One impact of a neutral 25 eV Ar atom on hydroxylated monoclinic HfO<sub>2</sub>(-111) with 2.3 singly coordinated and 2.3 bridging OH per nm², after OH-for-F exchange at 4.6 per nm² (incident along the normal, aimed at a point 0.1 Å from the highest Hf atom, on a line that passes 1.88 Å from F 0.6 Å above the top and 0.10 Å from Hf 0.4 Å below the top, slab at 0 K) was studied in r2SCAN molecular dynamics (remark: not checked against measurements; the total energy wasn't well conserved; one trajectory, not a mean), where its kinetic energy of the reflected Ar equals 11.03 eV and its share of its energy that the reflected Ar keeps equals 44.1 %.

One impact of a neutral 25 eV Ar atom on bare MgO(100) surface (incident along the normal, on a line that passes 1.09 Å from O at the top and 1.11 Å from Mg at the top, slab at 0 K) was studied in r2SCAN molecular dynamics (remark: not checked against measurements; the total energy wasn't well conserved; one trajectory, not a mean), where its kinetic energy of the reflected Ar equals 6.93 eV and its share of its energy that the reflected Ar keeps equals 27.7 %.